largely disordered Ca on top of a-ZrO2, with 7 O/nm² at the interface
functional: r2SCAN meta-GGA
remark: a learned potential made the glass; this method failed its lab check
effective workfunction Φ_eff: 3.416 eV

crystalline MoAlN2 on amorphous HfSiO4 with 2 O/nm² between them
functional: r2SCAN meta-GGA
remark: a learned potential made the glass; this method failed its lab check
effective workfunction Φ_eff: 4.454 eV

Pt3Ti on amorphous HfO2
functional: r2SCAN meta-GGA
remark: a learned potential made the glass; this method failed a lab check: effective work function on HfO₂
effective workfunction Φ_eff: 4.584 eV

largely disordered IrMg on amorphous HfO2 with 4.5 O/nm² between them
functional: r2SCAN meta-GGA
remark: a learned potential made the glass; this method failed its lab check
effective workfunction Φ_eff: 4.244 eV

CdRu on top of a-ZrO2
functional: r2SCAN meta-GGA
remark: a learned potential made the glass; this method failed a lab check: effective work function on HfO₂
effective workfunction Φ_eff: 3.881 eV

crystalline Hf3TiN4 on top of a-HfO2
functional: r2SCAN meta-GGA
remark: a learned potential made the glass; this method failed its lab check
effective workfunction Φ_eff: 4.565 eV

largely disordered Ba3Be on top of a-Al2O3, with 4.5 O/nm² at the interface
functional: r2SCAN meta-GGA
remark: a learned potential made the glass; this method failed its lab check
effective workfunction Φ_eff: 3.218 eV

largely disordered Mg3Ni on amorphous ZrO2 with 2 O/nm² between them
functional: r2SCAN meta-GGA
remark: a learned potential made the glass; this method failed its lab check
effective workfunction Φ_eff: 3.699 eV